crystal & system & theory & remark & Zn 1s binding energy shift in the initial-state approximation, relative to the Zn mean in the pristine film [eV] & initial-state Zn 1s core-level binding energy shift relative to the same atom in the defect-free structure [eV] \\
\hline
amorphous InGaZnO$_4$ generated with a cooling rate of 3 K/ps & Zn atom (bonded to 4 O; 2.92 Å from the defect) at an O vacancy (charge 0; the missing O was bonded to 1 In, 1 Ga and 2 Zn; nearest metals Zn at 1.7 Å, Ga at 1.8 Å, Zn at 2.3 Å, In at 2.4 Å and Zn at 2.9 Å) & r²SCAN & not checked against measurements; a learned potential made the glass; with the core hole its sign may differ & 0.39 & 0.17 \\